DFT results

| crystal | space group | theory | result |
|---|---|---|---|
| BaPbI2Cl2 | P-4m2 | HSE06+D3 | calculated direct band gap 3.60 eV; calculated density 5.05 g/cm³; signed distance to the hull of all other phases (positive above) 146 meV per atom |
| Na3Mn2Sn2S8 | P2 | PBE | calculated direct band gap 0.56 eV |
| CuSc2TiO6 | P21/c | r2SCAN+U | calculated direct band gap 1.23 eV |
| (SCl3)(ICl4) | Cm | r2SCAN+D4 | calculated direct band gap 2.15 eV |
| K2NaGaF6 | Fm-3m | PBE | calculated direct band gap 5.96 eV |
| Na2AuSb | Cmcm | r2SCAN | calculated direct band gap 0.59 eV |
| PBr3 (phosphorus tribromide) | R-3 | r2SCAN+D4 | calculated direct band gap 3.36 eV |
| LiSrGeSe3 | P-31m | HSEsol | calculated direct band gap 2.47 eV; calculated density 4.48 g/cm³; signed distance to the hull of all other phases (positive above) 65 meV per atom |